Computed values

## corundum-type Cr₂O₃
spin-polarised G0W0@HSE06 (with PBE+U's spin-orbit coupling added) results
CBM spin splitting (G0W0+SOC, HSE06 starting point): 0.00 eV
SOC-corrected G₀W₀ bandgap (HSE06 starting point): 4.88 eV
E(lowest empty d) − E_CBM (G₀W₀/HSE06 + SOC): 0.00 eV

## NaCoF3 [Cmcm]
spin-polarised G0W0@HSE06 (with PBE+U's spin-orbit coupling added) results
CBM spin splitting (G0W0+SOC, HSE06 starting point): 0.00 eV
SOC-corrected G₀W₀ bandgap (HSE06 starting point): 7.61 eV
E(lowest empty d) − E_CBM (G₀W₀/HSE06 + SOC): 0.49 eV

## Mn3PdO8 [R-3m]
spin-polarised G0W0@HSE06 (with PBE+U's spin-orbit coupling added) results
CBM spin splitting (G0W0+SOC, HSE06 starting point): 0.08 eV
SOC-corrected G₀W₀ bandgap (HSE06 starting point): 3.44 eV
E(lowest empty d) − E_CBM (G₀W₀/HSE06 + SOC): 0.00 eV

## calcite-type VBO₃ [R3̄c]
spin-polarised G0W0@HSE06 (with PBE+U's spin-orbit coupling added) results
CBM spin splitting (G0W0+SOC, HSE06 starting point): 1.25 eV
SOC-corrected G₀W₀ bandgap (HSE06 starting point): 3.59 eV
E(lowest empty d) − E_CBM (G₀W₀/HSE06 + SOC): 0.00 eV

## cubic CsMnF3 [Pm-3m]
spin-polarised G0W0@HSE06 (with PBE+U's spin-orbit coupling added) results
CBM spin splitting (G0W0+SOC, HSE06 starting point): 0.00 eV
SOC-corrected G₀W₀ bandgap (HSE06 starting point): 8.30 eV
E(lowest empty d) − E_CBM (G₀W₀/HSE06 + SOC): 1.99 eV